Simulation summary

1. carbon ditelluride (Pbcn, #60), external pressure of 0.5 GPa: PET-MAD-S 1.6+D3(BJ) (machine-learned potential) (remark: doubtful: it relaxed to a cell whose proportions differ from the given one's by over 8%) V/N 30.1 Å³/atom
2. Y2Ru3Au (R-3m, #166): BEEF-vdW V/N 18.8 Å³/atom
3. La4WAs2Te (P2/m, #10): HSE06 V/N 30.4 Å³/atom
4. Cd4SnSe5 (I4/mmm), -0.75% uniaxial strain along [110]: PBEsol V/N 23.0 Å³/atom